Formula; System; Functional; Remark; C_Q (e²qQ/h) of ⁶⁷Zn [MHz]
amorphous InGaZnO4 (a-InGaZnO4); "Zn atom (bonded to 4 O; 2.53 Å from the defect) at interstitial H (charge +1; as a hydroxyl; nearest metals Zn at 2.5 Å, In at 2.6 Å, Ga at 3.0 Å, In at 3.0 Å and In at 3.2 Å)"; HSE06 on r2SCAN geometries; "such values missed their lab check; a learned potential made the glass; includes a lasting rearrangement of the glass"; 27.0